1. monoclinic hafnium oxide, Zr_Hf: r2SCAN meta-GGA transition level above valence band (0/-1) 4.71 eV
2. anatase titanium dioxide in I41/amd, #141, Mn_i: r²SCAN with HSE06 band edges (remark: further charges may be stable) transition level above valence band (+3/+2) 3.42 eV, transition level below conduction band (+3/+2) 0.22 eV